DFT results

Q: What does DFT-r2SCAN give for Ti3CrC (C2)?
A: The ΔEf is -0.39 eV per atom.

Task: estimate the DFT-r2SCAN result for Nb2MoO6 (No. 14).
Answer: ΔEf -2.56 eV per atom

Task: estimate the DFT-r2SCAN result for SrMgPF (P4/nmm).
Answer: ΔEf -2.29 eV per atom

Q: What does DFT-r2SCAN give for Ca7B2 (No. 148)?
A: The ΔEf is 0.15 eV per atom.

Q: What does DFT-r2SCAN give for AlMo3N5 (No. 129)?
A: The ΔEf is -0.52 eV per atom.

Task: estimate the DFT-r2SCAN result for Sc2WN4 (No. 42).
Answer: ΔEf -1.37 eV per atom

Q: What does DFT-r2SCAN give for VMoO5 (No. 85)?
A: The ΔEf is -2.32 eV per atom.

Q: What does r²SCAN+rVV10 give for Sn2WO7 (No. 4)?
A: The ΔEf is -2.08 eV per atom.

Task: estimate the r²SCAN+U result for Ni2TiSiO6 (No. 15).
Answer: ΔEf -2.37 eV per atom

Task: estimate the DFT-r2SCAN result for Sc2MoN (No. 11).
Answer: ΔEf -1.05 eV per atom

Q: What does DFT-r2SCAN give for Co7P25 (No. 148)?
A: The ΔEf is -0.40 eV per atom.

Task: estimate the DFT-r2SCAN result for HfTiCrMn3 (No. 160).
Answer: ΔEf -0.13 eV per atom

Task: estimate the DFT-HSE06 result for Na2Se2O7 (No. 2).
Answer: ΔEf -1.06 eV per atom
Experimentally, Na2Se2O7 (phase not stated) has a formation enthalpy of -1319.2 kJ/mol, or -1.2429 eV/atom (single crystal, 298.15 K, from enthalpy of dissolution in water, solution calorimetry).

Task: estimate the DFT-r2SCAN result for K3TmSb2 (Ia-3).
Answer: ΔEf -0.78 eV per atom

Q: What does r²SCAN+rVV10 give for YSnVS5 (No. 4)?
A: The ΔEf is -1.25 eV per atom.

Task: estimate the r²SCAN+rVV10 result for Al2SeS3 (No. 2) (spin polarisation off).
Answer: ΔEf -0.86 eV per atom

Q: What does DFT-r2SCAN give for MnSb (No. 216)?
A: The ΔEf is 0.09 eV per atom.
When MnSb (hexagonal, P63/mmc) is measured, the formation enthalpy is -27.2 kJ/mol (298 K).

Task: estimate the r²SCAN+rVV10 result for HfNi4As4 (Imm2).
Answer: ΔEf -0.48 eV per atom

Q: What does DFT-r2SCAN give for MnRhAl2 (I4/mmm)?
A: The ΔEf is -0.69 eV per atom.

Task: estimate the DFT-r2SCAN result for Ni12Ga7GeAs4 (No. 1).
Answer: ΔEf -0.33 eV per atom

Task: estimate the rev-vdW-DF2 result for Ra2Sb2Te3 (No. 166).
Answer: ΔEf -0.87 eV per atom

Task: estimate the r²SCAN+rVV10 result for Mn3SiSe5 (No. 2).
Answer: ΔEf -0.76 eV per atom

Task: estimate the DFT-r2SCAN result for CrRuAl3 (No. 99).
Answer: ΔEf -0.50 eV per atom

Task: estimate the DFT-r2SCAN result for BaVSe4 (No. 33).
Answer: ΔEf -1.24 eV per atom

Task: estimate the r²SCAN+U result for CsNiCoF6 (Imma).
Answer: ΔEf -2.48 eV per atom

Q: What does DFT-HSE06 give for Ni2SiO5 (P-1)?
A: The ΔEf is -1.68 eV per atom.

Task: estimate the r²SCAN+U result for MnZrO3 (No. 62).
Answer: ΔEf -3.03 eV per atom

Task: estimate the r²SCAN+rVV10 result for Ge2WO7 (No. 2).
Answer: ΔEf -2.04 eV per atom

Task: estimate the DFT-r2SCAN result for Co3Pd9Te8 (No. 155).
Answer: ΔEf -0.26 eV per atom

Q: What does r²SCAN+rVV10 give for Zn2Ga2Se5 (No. 6) (spin polarisation off)?
A: The ΔEf is -0.71 eV per atom.

Task: estimate the DFT-r2SCAN result for Tb6CrTe2 (No. 189).
Answer: ΔEf -0.68 eV per atom

Task: estimate the DFT-r2SCAN result for Na2SnOsO6 (R3).
Answer: ΔEf -1.58 eV per atom